Computed values

Lu1 Si1 [Cmcm, no. 63], Si-rich by 0.2 at.%
functional: PBEsol + dilute-defect thermodynamics
remark: the same calculation in r2SCAN missed its lab check on diffusion in compounds; a lower path may exist
effective activation energy at 300 °C of diffusion by the Si antisite-vacancy pair, formation plus migration (along c): 2.46 eV

TiSi [Pnma], 0.2 at.% excess Ti
functional: r²SCAN + dilute-defect thermodynamics
remark: this method missed its lab check on diffusion in compounds; a lower path may exist
effective activation energy at 300 °C of diffusion by the Si antisite-vacancy pair, formation plus migration (along a): 13.92 eV

Pd2 Si1 [P-62m, no. 189], Si-rich by 0.2 at.%
functional: RPBE + dilute-defect thermodynamics
remark: the same calculation in r2SCAN missed its lab check on diffusion in compounds; a lower path may exist; the crystal distorts easily, so it may depend on the cell
effective activation energy at 300 °C of diffusion by the Si antisite-vacancy pair, formation plus migration (along c): 2.48 eV

Rh1 Si1 [P213, no. 198], Rh-rich by 0.2 at.%
functional: PBEsol + dilute-defect thermodynamics
remark: the same calculation in r2SCAN missed its lab check on diffusion in compounds; a lower path may exist
effective activation energy at 300 °C of diffusion by the Si antisite-vacancy pair, formation plus migration: 10.96 eV
effective activation energy at 300 °C of diffusion by the divacancy, formation plus migration: 3.75 eV

Si1 Zr2 [I4/mcm, no. 140], Si-rich by 0.2 at.%
functional: PBEsol + dilute-defect thermodynamics
remark: the same calculation in r2SCAN missed its lab check on diffusion in compounds; a lower path may exist
effective activation energy at 300 °C of diffusion by the Si antisite-vacancy pair, formation plus migration (along c): 4.00 eV